MS2 run on SrBaHfSnO6 (space group P4mm), 1 + 1 superlattice (remark: doubtful: it includes the strain energy of another functional's geometry) finished: formation energy = -3.01 eV per atom
SCAN run on WN (space group P63/mmc) (remark: doubtful: it includes the strain energy of another functional's geometry) finished: formation energy = -0.16 eV per atom [lab value: WN (δ, WC-type, P-6m2): formation enthalpy -24.5 kJ/mol (298 K)]
vdW-DF-cx run on VSiC2 (space group P63mc) (remark: doubtful: it includes the strain energy of another functional's geometry) finished: formation energy = 0.09 eV per atom
LAK run on TiNbCu2Al4 (space group P-4m2) (remark: doubtful: it includes the strain energy of another functional's geometry) finished: formation energy = -0.21 eV per atom
PW91 run on ordered In0.5Al0.5N (space group P3m1) finished: formation energy = -0.73 eV per atom
PBE run on SbAlNAs (space group P3m1) (remark: doubtful: it includes the strain energy of another functional's geometry) finished: formation energy = 0.07 eV per atom
LAK run on ordered PdSn0.5Ge0.5 (space group Pmn21) (remark: doubtful: it includes the strain energy of another functional's geometry) finished: formation energy = -0.30 eV per atom
r2SCAN run on Ba2Sb (space group I4/mmm) finished: formation energy = -1.09 eV per atom